{"compound": "Mg2CoSn", "space_group": "P63/mmc", "system": "under uniaxial strain of -1% in the [11-20] direction", "method": "SevenNet-0 (machine-learned potential)", "remark": "without LO-TO splitting", "highest phonon wavenumber at q = 0 (without LO–TO splitting) [1/cm]": 287}
{"compound": "CdHg2ZnTe4", "space_group": "P-4m2", "system": "+2% (110) biaxial strain", "method": "Stillinger-Weber (force field)", "remark": "without LO-TO splitting", "highest phonon wavenumber at q = 0 (without LO–TO splitting) [1/cm]": 253}